DFT results

Nb1 Se1 Te1 (P3m1, No. 156), neutral point defect Se(i), supercell of 36 atoms
functional: PBE+D3(BJ)
largest shift of a host atom: 2.167 Å

Mo1 S2 Se2 Ti1 (P-6m2, No. 187), neutral point defect O(i), supercell of 24 atoms
functional: PBE+D3(BJ)
largest shift of a host atom: 0.700 Å